Computed values

Calculations on the (010) surface plane of Cu3La2O6 (Cmmm) with r2SCAN+U+rVV10 yield a workfunction of 6.17 eV.
With r²SCAN, we obtain for the (110) surface of PtInSn (F-43m) a workfunction of 4.56 eV.
Calculations on the (130) surface plane of Zr4BN2 (Cmcm) with r²SCAN yield a workfunction of 3.43 eV.
With r2SCAN+rVV10, we obtain for the (10-10) surface plane of Al3Ca (P63/mmc) a workfunction of 3.14 eV.